DFT results

Formula  Space group  System  Functional  Remark  Result
monoclinic ordered Zr0.25Ti0.75O2  Pm, No. 6  +1.2% uniaxial strain along [010]  PET-MAD-S 1.6 (machine-learned potential)  -  strain energy per atom 1.740 meV atom⁻¹; uniaxial stress (+ tensile, − compressive) 3.806 GPa
GeZrO3  Pm-3m  -  HSE06  -  theoretical band gap 2.53 eV
Ni6In2BiSb  P-6m2  -  optPBE-vdW  -  D(E) averaged from about 0.2 eV below to about 0.2 eV above E_F 0.663 states/eV per atom
orthorhombic ordered GeSe0.25Te0.75  Pmc21, No. 26  +1.5% biaxial strain in the (001) plane  HSE06  -  theoretical direct band gap 0.837 eV
tetragonal Ba3Ga2O6  I4/mmm, No. 139  at 10 GPa  r2SCAN  -  V/N 14.3 A^3/atom
orthorhombic Co3Fe3Mn  Fmm2, No. 42  -1.2% uniaxial strain along [010]  r2SCAN  -  cell length a 2.872 Å; cell length b 4.011 Å; c-axis lattice parameter 28.14 Å; crystal density 8.179 g/cm3; mean distance to the closest neighbouring atom 2.448 Å; minimum first-shell distance around Co 2.436 Å
Fe4Co4SiGe3  Cm  -  HSE12s  doubtful: the cells may be in different spin or electronic states, so their differences needn't come from the stated change  D(E) averaged from about 0.4 eV below to about 0.4 eV above E_F 0.201 states/eV per atom; spin polarization near E_F 7.54 %
orthorhombic Bi4SSc5  Immm, No. 71  -  PET-MAD-S 1.6 (machine-learned potential)  -  V/N 25.3 A^3/atom
CGeZr2 MAX phase  -  -  PBEsol  -  elastic stiffness coefficient c33 265.5 GPa; elastic stiffness coefficient c44 107.9 GPa; Hill-averaged Poisson ratio 0.251; isotropic aggregate V_P 6.376 km/s; polycrystalline transverse sound velocity 3.678 km/s; elastic-constant Debye temperature T_D 481.2 K
C6H21GaN3P  Cc  -  LDA  -  theoretical band gap 4.15 eV
Al2Fe3Ge  R-3m  -  WC  not the ground state; doubtful: it includes the strain energy of another functional's geometry  formation energy from the elements -0.23 eV/atom
MoMn2Al5  I4/mmm  -1.5% uniaxial strain along [100]  SCAN+rVV10  -  theoretical band gap 0.00 eV
orthorhombic Fe3OSi  Cmcm, No. 63  -  r2SCAN  -  V/N 11.1 A^3/atom
trigonal Hf2S2Se8Sn3  P3m1, No. 156  +3% biaxial strain in the (0001) plane  HSE06+D3  -  theoretical band gap 1.42 eV
tetragonal BiSbU  P4/nmm, No. 129  +1.2% biaxial strain in the (100) plane  SevenNet-0 (machine-learned potential)  -  strain energy per atom 1.016 meV atom⁻¹; average in-plane normal stress (+ tensile, − compressive) 0.493 GPa
triclinic CoIrO8Sb2  P-1, No. 2  +1.5% biaxial strain in the (010) plane  r2SCAN  doubtful: two programs disagree under PBEsol  minimum first-shell distance around O 1.862 Å